## gas-phase abstraction MoCp2Cl2 + SiH3 → MoCp2Cl + SiH3Cl
r2SCAN-D4 on a saddle from the learned potential OrbMol-v2 results
remark: not checked against measurements; DFT didn't confirm this saddle
TS electronic energy relative to isolated reactants (doublet surface): 9.6 kJ mol⁻¹

## the gas-phase abstraction In(CH3)3 + Br → In(CH2)(CH3)2 + HBr
r2SCAN-D4 on a saddle from the learned potential OrbMol-v2 results
remark: not checked against measurements; DFT didn't confirm this saddle
TS electronic energy relative to isolated reactants (doublet surface): -11.8 kJ mol⁻¹

## metathesis reaction PtF6 + AlI3 → PtF5I + AlFI2 in the gas phase
ωB97M-V on a saddle from the learned potential OrbMol-v2 results
remark: not checked against measurements; DFT didn't confirm this saddle; strong spin-orbit coupling is left out
electronic energy of the transition state with respect to the separated reactants, triplet pathway: -230.4 kJ mol⁻¹